First-principles data

crystal, space group, case, theory, remark, result, observed
clean (110) surface of molybdenum, -, "Cl atom (bonded to Al, and to 2 Mo of the surface) of intact adsorbed AlCl3, at a coverage of 0.89/nm²", RPBE ΔSCF on r²SCAN+rVV10 geometries, "its lab check passed, but had no case like this; at best metastable, as a reacted form is lower", Fermi-referenced Cl 2p3/2 XPS binding energy calibrated to a single measured peak 199.32 eV, -
a free-standing (111) film of 5 cation layers cut from polar orthorhombic (Pca21) Hf0.5Zr0.5O2, -, "polar axis c, Hf and Zr in alternate planes, 1×2 cell, with 1 × (OH⁻ added on the positive face and H⁺ added on the negative face) per 91 Å² cell", LDA on r²SCAN+rVV10 geometries, not checked against measurements; includes the effect of the field from its faces' net charge, "slab energy in excess of the bulk crystal and free H2O at 0 K, divided by the total area of both surfaces 1.337 J/m^2; ΔE vs. bulk m-phase (P21/c) and free H2O at 0 K 422.0 meV per cation; E_ads per charge pair put on the faces of the bare film by taking up H2O (negative if favourable) -2.873 eV", -
tetragonal (P42/nmc) HfO2 co-doped with 6.25 at.% La and 3.12 at.% Mo (cation basis), -, "fully relaxed, single Hf29La2MoO64 SQS", HSE06, "not checked against measurements; the tetragonal cell is distorted, and is tetragonal only on average", ε∞ (mean) 4.43, -
gas-phase reaction InH → In + H, -, -, ωB97M(2)//PBE0-D3(BJ), not checked against measurements; spin-orbit coupling is treated only roughly, ΔH_diss(298 K) of the bond 239.4 kJ mol⁻¹, -
CH4 adsorbed on Si-terminated PtSi(011) (axes b < a < c), -, -, rev-vdW-DF2, this method missed its lab check on binding energies, "harmonic ΔG_ads at 200 °C, 10 Pa 0.68 eV; harmonic ΔG_ads at 300 °C, 10 Pa 0.84 eV; harmonic ΔG_ads at 400 °C, 10 Pa 0.99 eV", -
c-Si, -, Cu_Si defect, r²SCAN with HSE06 band edges, less sure for a partly filled d or f shell; this method missed its lab check, E(0/1-) - E_VBM 0.35 eV; E_CBM - E(0/1-) 0.79 eV, "Si (Fd-3m): defect level above the valence band = 0.24 eV (for Cu, acceptor, atomic configuration uncertain, Hall effect or DLTS), defect level above the valence band = 0.53 eV (for Cu, acceptor, defect configuration uncertain, Hall effect or DLTS)"
ordered Ge0.25Si0.75, P-4m2, "W_Ge defect, ordered alloy", r²SCAN with HSE06 band edges, "spin-orbit coupling matters here, and is left out; less sure for a partly filled d or f shell; a charge may not be stable; this method missed its lab check", E(0/1-) - E_VBM 0.88 eV; E_CBM - E(0/1-) 0.04 eV, -
bcc W(110) roughened by 0.25 monolayer of its own atoms on random lattice sites, -, "mean over 2 configurations, 114 Å² surface unit cell", r²SCAN, not checked against measurements, k∥-conserving fraction of electron reflection 0.33; electron band-switching probability on reflection 0.35, -
otherwise H-passivated Ge(001)-2×1 surface, -, "reaction Si2H6(g) → SiH3* + SiH3* (dissociative adsorption) at the two atoms of one dimer (bare Ge and bare Ge), surface supercell of 2.56 nm²", rev-vdW-DF2//r²SCAN+rVV10, not checked against measurements, "pre-reaction adsorption energy, negative when bound -0.39 eV; energy of the product relative to the separated reactants -1.74 eV", -
beta-Si3N4, -, "Ge_Si-O_i pair, charge -1, spin 1/2, about C1 symmetry, nucleus: N with 3 Si at 1.74 to 1.75 Å, 2.54 Å from the atom with the most spin", DD-PBE0 on HSE06 geometries, this charge is never the stable one, ¹⁴N Fermi contact hyperfine constant 5.21 MHz; b(¹⁴N) in A∥ = a + 2b 3.19 MHz; e²Qq/h (¹⁴N) -2.41 MHz; Voronoi spin population of the atom 0.052 electrons, -
a-InGaZnO4 (cooling rate 270 K/ps), -, "O atom (bonded to 1 In, 1 Ga and 1 Zn; 2.50 Å from the defect) at interstitial H (charge -1; as H on metal; nearest metals Ga at 1.7 Å, In at 2.3 Å, Ga at 2.5 Å, Ga at 2.6 Å and Zn at 3.1 Å)", LAK on r²SCAN geometries, such values missed their lab check; a learned potential made the glass; usually not the lowest form at this charge, NQCC C_Q for ¹⁷O 5.33 MHz, -
InAs(110) clean surface, -, "reaction Sb (adatom) + As (top layer) → Sb (top layer) + As (adatom) (an adatom's exchange into the top layer), surface supercell of 1.57 nm²", transition-state theory on r²SCAN+rVV10, not checked against measurements; a lower path may exist, "log k (base 10, s⁻¹), 400 °C 5.5; log k (base 10, s⁻¹), 550 °C 6.8; log k (base 10, s⁻¹), 700 °C 7.6", -